clean C54-TiSi₂(001), N atom (bonded to 2 C and Ta) of intact adsorbed Ta(NtBu)(NEt2)3, θ = 0.64 nm⁻² by PBEsol ΔSCF on r2SCAN+rVV10 geometries (remark: its lab check passed, but had no case like this; the thin slab distorts; the surface is metastable, as it has a lower form; partly dissociated, with a bond stretched by over 18%; at best metastable, as a reacted form is lower; a bond of the surface opens; a charge-transfer final state, so the main line may lie higher) -> binding energy of the N 1s photoemission line (zero at the Fermi level, calibrated using one measured line) 398.16 eV
wurtzite AlN with 8.33% Mg and 8.33% Ti on the cation sublattice, (0001) epitaxial film, biaxial strain of +3%, alloy modelled by one Al₄₀Mg₄Ti₄N₄₈ SQS, spatially uniform P reversal passing through hexagonal BN-like layers by DFT-PBEsol (remark: the same calculation in r2SCAN+rVV10 missed its lab check; real films switch at far lower fields) -> intrinsic coercive field for forward switching, from the steepest slope of the energy path 12.5 MV/cm, backward intrinsic coercive field (maximum-slope estimate from the switching path) 11.6 MV/cm
In-Ga-Zn oxide (amorphous, 3:2:1 metal atomic ratio), O atom (bonded to 1 In, 1 Ga and 2 Zn; 3.51 Å from the defect) at interstitial H (charge -1; as a hydroxyl; nearest metals Zn at 2.4 Å, Zn at 2.6 Å, Ga at 2.7 Å, In at 2.7 Å and In at 3.0 Å) by DFT (r2SCAN) (remark: not checked against measurements; a learned potential made the glass; metals trap two of the electrons, and in HSE06 such forms are almost never as stable as charge +1; includes a lasting rearrangement of the glass; without the cell's charged background, about 0.2 eV higher per unit of positive charge; with the core hole its sign may differ) -> initial-state O 1s core-level binding energy shift relative to the O average in the defect-free film -0.02 eV, initial-state O 1s core-level binding energy shift relative to the same atom in the defect-free structure -0.23 eV
amorphous In-Ga oxide (In:Ga = 3:1), In atom (bonded to 5 O; 3.47 Å from the defect) at an O vacancy (charge 0; the missing O was bonded to 4 In; nearest metals In at 1.7 Å, In at 2.3 Å, In at 2.6 Å, In at 2.7 Å and Ga at 2.9 Å) by DFT (r2SCAN) (remark: such values missed their lab check, which had only other elements; a learned potential made the glass; it may ionize in a larger cell) -> quadrupole coupling constant C_Q of ¹¹⁵In -157 MHz, electric field gradient asymmetry parameter 0.14
reaction Cu(hfac)(vtms)* → Cu(vtms)* + hfac* on Al-terminated θ-CuAl2(001) precovered with 13.7 H per nm², 1.83 nm² cell, hfac: hexafluoroacetylacetonate, vtms: vinyltrimethylsilane, SiC5H12 by harmonic transition-state theory on rev-vdW-DF2 (remark: this method missed its lab check on clean surfaces' barriers; the surface itself rearranges; the layer rearranges into a higher form than its reference, and a lower one may exist; may include a further rebuilding of the surface; may be too fast, as any rise to the separated fragments isn't counted) -> log10 of the reactive sticking probability at 300 °C, assuming no blocking by the layer 0.0
α-quartz SiO₂ (P3₂21, trigonal), As_Si–Mg_Si center, energetically preferred configuration in each charge state by DD-r2SCAN (remark: not checked against measurements) -> lowest eigenvalue of the elastic dipole tensor in charge state -1, with the Fermi level at the VBM (positive for lattice expansion) -0.8 eV, elastic dipole tensor, middle principal component, q = -1, EF at VBM, positive if the defect expands the lattice 1.7 eV, largest principal elastic dipole component, q = -1, Fermi level referenced to and set at the VBM (positive sign for lattice dilation) 7.4 eV
alpha-Al2O3 (R-3c), Hg on Al's site, net spin 1 μB at charge -2 and 0 μB at charge -3 by HISS (remark: such values missed their lab check) -> emission FWHM at 0 K for hole capture in charge state -3 0.70 eV
the reaction TaBr5* + Si* → TaBr4* + SiBr* on Si-terminated TaSi2(10-12) precovered with 11.8 Si per nm², 1.53 nm² cell by optB88-vdW//rev-vdW-DF2 (remark: the same calculation in rev-vdW-DF2 missed its lab check on clean surfaces' barriers; the surface itself rearranges) -> energy barrier measured from the isolated adsorbed reactants 0.69 eV
monoclinic HfO2 (P21/c), In on Hf's site next to Sc on Hf's site, charge -1, spin 1/2, about C1 symmetry, nucleus: Hf with 7 O at 2.05 to 2.25 Å, 2.1 Å from the atom with the most spin by PBEsol on HSE06 geometries (remark: a lower, rearranged state exists; the isotropic part lacks core polarization) -> isotropic hyperfine coupling constant of ¹⁷⁷Hf -13.9 MHz, axial part (A∥ − A_iso)/2 of the ¹⁷⁷Hf hyperfine tensor -0.42 MHz
amorphous In2O3, reaction In-O + NH3 → In-NH2 + H-O of one molecule with one In-O bond, at one 2.24 Å bond picked as typical, with the attacked In bonded to 6 O, and the leaving O to 4 In at angles of 99°, 100° and 103° to the bond by rev-vdW-DF2 on r2SCAN+rVV10 geometries (remark: barely checked against measurements; a learned potential made the glass; other bonds change too; probably about 0.2 eV too low, to judge by coupled cluster on molecules; the search is unsure in glasses with a metal; the attacked bond doesn't fully break; includes a lasting rearrangement of the glass) -> barrier height ΔE‡ relative to the infinitely separated molecule and glass 2.99 eV
Ta₂AlC (P6₃/mmc, hexagonal), Ni diffusing by the vacancy mechanism, replacing aluminum, with an aluminum-site vacancy as its partner by RPBE on r2SCAN geometries (remark: not checked against measurements; a lower path may be missing; activation energies built on it missed their lab check) -> migration barrier within the (001) plane 0.65 eV, peak energy of the highest impurity–vacancy exchange step, measured from the most strongly bound impurity–vacancy pair 0.62 eV
amorphous In-Ga-Zn oxide (In:Ga:Zn = 2:3:1), O atom (bonded to 3 Ga; 3.72 Å from the defect) at an O vacancy holding two H (charge +2; as one H on metal and a hydroxyl; the missing O was bonded to 1 In and 2 Ga; nearest metals Ga at 1.8 Å, In at 2.2 Å, Ga at 2.5 Å, Ga at 3.4 Å and Ga at 3.8 Å) by DFT (r2SCAN) (remark: such values missed their lab check; a learned potential made the glass) -> ¹⁷O NMR quadrupolar coupling parameter C_Q 6.27 MHz, electric field gradient asymmetry parameter 0.01